LuSn2 (space group Cmcm), (001) surface, 6.4 Å film
functional: PBEsol
work function φ: 4.06 eV

NiSe$_2$ (space group #164), ultrathin sheet, 5 layers
functional: HISS
remark: doubtful: this k-mesh is coarse for a metal
work function φ: 5.26 eV

Mg$_3$Y$_3$Ir$_2$Au, slab model of the (10$\bar{1}$0) surface, about 13 Å thick (on the ordered crystal's own axes)
functional: BLYP
work function φ: 2.00 eV

(110)-oriented Sc$_2$HfIr$_3$ surface (space group #123), 8.8 Å film
functional: vdW-DF3-opt2
work function φ: 4.44 eV

Y2CuSe (space group Cmcm), (100) surface, 3.9 Å film
functional: vdW-DF3-opt1
work function φ: 3.12 eV

(110)-oriented Ru$_2$CoCuAl$_2$ surface (space group #123), 6.1 Å film
functional: HSE06
remark: doubtful
work function φ: 4.54 eV

(110)-oriented BaHg$_2$ surface (space group #74), 6.5 Å film
functional: r2SCAN
work function φ: 2.77 eV

Rh5Al (space group Cmmm), (010) surface, 11.4 Å film
functional: HSE06
work function φ: 4.72 eV

(001)-oriented Mg$_5$Ga$_2$ surface (space group #15), 11.3 Å film
functional: MGGAC
work function φ: 3.90 eV

Sc4PtNi3 (space group R-3m), (11-20) surface, 11.2 Å film
functional: HSE06
work function φ: 3.55 eV

B11 TiAu (space group P4/nmm), (100) surface, 6.6 Å film
functional: r2SCAN+SOC
work function φ: 3.79 eV

(001)-oriented Ir$_6$CoGa$_5$ surface (space group #71), 12.7 Å film
functional: HSE06
remark: doubtful
work function φ: 5.03 eV